Simulation summary

Calculations on monoclinic Ag3Zn7Al2 (P2/m, monoclinic) with DFT (r2SCAN) yield a zz component of the Al electric-field-gradient tensor in its principal axis system of 1.25 ×10²¹ V/m², an electric field gradient asymmetry η at the aluminum nucleus of 0.43, an absolute value of eQV_zz/h at the aluminum nucleus of 4.42 MHz and a frequency of the uppermost Al NQR line of 1.28 MHz. With DFT (r2SCAN), we obtain for cubic K3Ag4F12 (Im-3, cubic) a total magnetic moment per atom of 0.00 μB per atom. Calculations on rhombohedral Ca3Ni6RuB2 (R-3m, rhombohedral) with DFT (r2SCAN) yield a nearest-neighbour Ni–B distance of 2.01 Å, a nearest-neighbour Ni–Ru distance of 2.64 Å, a nearest-neighbour Ca–Ni distance of 2.90 Å and a nearest-neighbour Ca–Ru distance of 2.98 Å. With DFT (r2SCAN), we obtain for tetragonal ZrPt2Ag (I4/mmm, tetragonal) a nearest-neighbour Pt–Ag distance of 2.86 Å and a nearest-neighbour Zr–Pt distance of 2.86 Å.